Simulation summary

At the r²SCAN+rVV10 level, BaBe11As2P6 (space group I-4m2) shows a total magnetic moment per atom of 0.00 μ_B/atom.
At the r2SCAN meta-GGA level, Li3Ge (space group P63/mcm) shows a reflectance difference between polarizations at 532 nm of 30 points.
According to r²SCAN+rVV10, Ba3Sb (space group C2/m, monoclinic) has a shear modulus μ of 10 GPa and a Young modulus of 25 GPa.
At the r2SCAN meta-GGA level, PtAl4 (space group C2/m, monoclinic) shows a calculated density of 5.97 g cm⁻³, a signed distance to the hull of all other phases (positive above) of 12 meV per atom, an atomisation energy per atom of 4.58 eV per atom and an electronic DOS g(E_F) of 0.10 per eV per atom.